Within HSE, Li3AgH4Se4 (P2, No. 3) is found to have an average distance between each Se atom and its closest neighbour of 1.466 angstrom.